Simulation summary

With r2SCAN+rVV10, we obtain for V<sub>2</sub>PdTe<sub>4</sub> (space group I4<sub>1</sub>/amd, No. 141) a Fermi-level density of states g(E<sub>F</sub>) in the presence of SOC of 0.40 per eV per atom.
Calculations on Pt5Ge2 (space group C2/c) with DFT-r2SCAN yield a Fermi-level density of states g(E<sub>F</sub>) in the presence of SOC of 0.48 per eV per atom.